DFT results

cubic ZnSe, Se_Zn, total magnetization (μB): 0 for q = 0, 1 for q = -1
functional: r²SCAN + one-dimensional multiphonon theory with HSE06 coupling
remark: a lower electronic state was found; one vibration describes it poorly; from an extrapolated curve; other routes probably dominate; such values missed their lab check badly, and real capture can be far faster
hole capture cross section by direct multiphonon emission at 300 K for the defect in charge state -1: 2e-16 cm²

beta-Ga2O3 (C2/m), Al on Ga's site next to a vacancy of O, on the O site with 3 Ga neighbours at a mean 1.91 Å and the Ga site with 6 O neighbours at a mean 2.00 Å, net spin 1 μB at charge +1 and 0 μB at charge 0, in a metastable form at charge 0
functional: r²SCAN + one-dimensional multiphonon theory with HSE06 coupling
remark: one charge is never the lowest (negative U); the pair isn't bound at some charges; the host also self-traps holes; from an extrapolated curve; such values missed their lab check badly, and real capture can be far faster
hole capture cross section by direct multiphonon emission at 300 K for the defect in charge state 0: 2.7e-15 cm²